Task: estimate the DFT (PBEsol) result for Ta5Ru(1 0 0) [C2/m] (9.7 Å slab).
Answer: density of electronic states g(E) within roughly 0.2 eV on either side of the Fermi level 1.061 states/eV per atom

Task: estimate the DFT (PBEsol) result for Nb2In5(1 0 0) [P4/mbm] (5.0 Å slab).
Answer: density of electronic states g(E) within roughly 0.2 eV on either side of the Fermi level 0.891 states/eV per atom

Q: What does HSE06 hybrid DFT give for a (110) film of LaYAgCu (about 8 Å thick, with Au for the outermost Ag)?
A: The density of electronic states g(E) within roughly 0.2 eV on either side of the Fermi level is 0.642 states/eV per atom.

Task: estimate the r2SCAN meta-GGA result for Rh2Pt(1 0 0) [Pnma] (8.1 Å slab).
Answer: density of electronic states g(E) within roughly 0.2 eV on either side of the Fermi level 1.827 states/eV per atom

Q: What does r2SCAN meta-GGA give for PdAuSb2 [P-3m1]?
A: The density of electronic states g(E) within roughly 0.2 eV on either side of the Fermi level is 0.395 states/eV per atom and the average Fermi velocity is 7.930 10⁵ m/s.

Task: estimate the HSE06 hybrid DFT result for YInSn [P3m1].
Answer: density of electronic states g(E) within roughly 0.2 eV on either side of the Fermi level 0.114 states/eV per atom

Task: estimate the HSEsol result for the (010) surface of WMo4Ge10 [Fmmm] (8.2 Å film).
Answer: density of electronic states g(E) within roughly 0.2 eV on either side of the Fermi level 0.381 states/eV per atom

Task: estimate the WC result for Cs2KNiF6 [Fm-3m].
Answer: density of electronic states g(E) within roughly 0.2 eV on either side of the Fermi level 0.536 states/eV per atom, spin polarization near the Fermi level 99.91 % and maximum atom-resolved spin moment 0.811 Bohr magnetons

Q: What does DFT (PBEsol) give for WO2 [Fm-3m]?
A: The density of electronic states g(E) within roughly 0.2 eV on either side of the Fermi level is 1.407 states/eV per atom and the average Fermi velocity is 2.107 10⁵ m/s.

Q: What does r2SCAN meta-GGA give for Y2ScIn2 [P4/mbm]?
A: The density of electronic states g(E) within roughly 0.2 eV on either side of the Fermi level is 0.782 states/eV per atom.

Q: What does DFT (PBEsol) give for ZrPdIn2(0 1 0) [Cmcm] (10.4 Å slab)?
A: The density of electronic states g(E) within roughly 0.2 eV on either side of the Fermi level is 0.577 states/eV per atom.

Q: What does HSEsol give for YAu2 [I4/mmm]?
A: The density of electronic states g(E) within roughly 0.2 eV on either side of the Fermi level is 0.298 states/eV per atom and the average Fermi velocity is 7.609 10⁵ m/s.

Q: What does HSE06 hybrid DFT give for PtNiAl2 [Fm-3m]?
A: The density of electronic states g(E) within roughly 0.2 eV on either side of the Fermi level is 0.292 states/eV per atom and the average Fermi velocity is 10.50 10⁵ m/s.

Q: What does r²SCAN+SOC give for the (100) surface of Zr2Sb [I4/mmm] (8.2 Å film)?
A: The density of electronic states g(E) within roughly 0.2 eV on either side of the Fermi level is 1.049 states/eV per atom.

Q: What does HSE06 hybrid DFT give for Fe2PdAl2B2 [Cmmm]?
A: The density of electronic states g(E) within roughly 0.2 eV on either side of the Fermi level is 0.161 states/eV per atom, the spin polarization near the Fermi level is -4.66 % and the maximum atom-resolved spin moment is 2.097 Bohr magnetons.

Task: estimate the r²SCAN+rVV10 result for Pd4NiIn5 [P4/mmm].
Answer: density of electronic states g(E) within roughly 0.2 eV on either side of the Fermi level 0.327 states/eV per atom

Task: estimate the GAM result for a thin film exposing the (110) face of ZrTaRu (~11 Å thick).
Answer: density of electronic states g(E) within roughly 0.2 eV on either side of the Fermi level 0.843 states/eV per atom

Task: estimate the N12 result for Ta3NbC2N2(11-20) [P-6m2] (4.5 Å slab).
Answer: density of electronic states g(E) within roughly 0.2 eV on either side of the Fermi level 0.779 states/eV per atom

Task: estimate the DFT-LDA result for Ni3Cu7 [C2/m].
Answer: density of electronic states g(E) within roughly 0.2 eV on either side of the Fermi level 0.623 states/eV per atom

Task: estimate the PBEsol+SOC result for a thin film exposing the (0001) face of MoRu2 (roughly 13 Å in thickness, outermost Ru sites occupied by Co).
Answer: density of electronic states g(E) within roughly 0.2 eV on either side of the Fermi level 1.131 states/eV per atom, maximum atom-resolved spin moment 0.794 Bohr magnetons and maximum on-site orbital magnetic moment (absolute value) 0.060 Bohr magnetons

Task: estimate the DFT (PBEsol) result for RuIrO4(0 1 0) [Cmmm] (6.3 Å slab).
Answer: density of electronic states g(E) within roughly 0.2 eV on either side of the Fermi level 0.587 states/eV per atom

Task: estimate the r2SCAN meta-GGA result for LaAg2Sn(11-20) [P6_3/mmc] (11.9 Å slab).
Answer: density of electronic states g(E) within roughly 0.2 eV on either side of the Fermi level 0.629 states/eV per atom

Task: estimate the r2SCAN meta-GGA result for a (101) film of LaPdBi2 (about 8 Å thick (on the ordered crystal's own axes), with As for the outermost Bi) (remark: doubtful).
Answer: density of electronic states g(E) within roughly 0.2 eV on either side of the Fermi level 0.340 states/eV per atom

Q: What does HSE06 hybrid DFT give for β′-TiCu4?
A: The density of electronic states g(E) within roughly 0.2 eV on either side of the Fermi level is 0.350 states/eV per atom.

Task: estimate the DFT (PBEsol) result for the (100) surface of MoPd8 [I4/mmm] (8.2 Å film).
Answer: density of electronic states g(E) within roughly 0.2 eV on either side of the Fermi level 1.205 states/eV per atom

Q: What does optB88-vdW give for BaCuMnSe3(1 1 0) [Cmcm] (7.6 Å slab)?
A: The density of electronic states g(E) within roughly 0.2 eV on either side of the Fermi level is 0.371 states/eV per atom, the spin polarization near the Fermi level is 93.95 % and the maximum atom-resolved spin moment is 3.946 Bohr magnetons.

Task: estimate the HSE12s result for Sc5SiS4(1 1 0) [I4/m] (5.8 Å slab).
Answer: density of electronic states g(E) within roughly 0.2 eV on either side of the Fermi level 0.354 states/eV per atom

Task: estimate the HISS result for bcc V(0001) (10.6 Å slab).
Answer: density of electronic states g(E) within roughly 0.2 eV on either side of the Fermi level 0.870 states/eV per atom

Task: estimate the DFT (PBEsol) result for YZn2Ga2(1 0 0) [I4/mmm] (8.1 Å slab).
Answer: density of electronic states g(E) within roughly 0.2 eV on either side of the Fermi level 0.415 states/eV per atom

Task: estimate the WC result for Ti3Mo2(0001) [R-3m] (9.1 Å slab).
Answer: density of electronic states g(E) within roughly 0.2 eV on either side of the Fermi level 1.323 states/eV per atom

Task: estimate the r2SCAN meta-GGA result for Ir4Rh [R-3m].
Answer: density of electronic states g(E) within roughly 0.2 eV on either side of the Fermi level 0.958 states/eV per atom

Task: estimate the r2SCAN meta-GGA result for the (10-10) surface of Mo2CoNi2Si4 [P-3m1] (9.8 Å film).
Answer: density of electronic states g(E) within roughly 0.2 eV on either side of the Fermi level 0.645 states/eV per atom